Simulation summary

Within PBEsol, the (111) Au surface (space group Fm3̄m) (d_slab = 9.4 Å) is found to have a vacuum work function of 5.28 eV. In experiments on it, the work function is 5.3 eV (single crystal, (111) face).
Within PBEsol, the (110) TiNbRu₂ surface (space group P4/mmm) (d_slab = 4.3 Å) is found to have a vacuum work function of 4.43 eV.
A (100) thin film of CaPd₂As₂ (slab thickness of about 9 Å, surface indexed in the ordered cell) was studied in PBEsol, where its vacuum work function equals 4.19 eV.
Within PBEsol, the (001) TaNi₂ surface (space group I4/mmm) (d_slab = 11.7 Å) is found to have a vacuum work function of 5.16 eV.
Within LDA, the (100) TiCoSi surface (space group Pnma) (d_slab = 12.1 Å) is found to have a vacuum work function of 4.93 eV.
Within r2SCAN, the (010) PtNiSi₂ surface (space group Pmc2₁) (d_slab = 17.6 Å) is found to have a vacuum work function of 4.71 eV.
The (010) surface of CsRb (space group P21/m) (8.4 Å film) was studied in PBEsol, where its vacuum work function equals 2.21 eV.
Within PBE+rVV10L, the (110) surface of ScTaGa2As2 (space group F222) (6.6 Å film) is found to have a vacuum work function of 4.21 eV.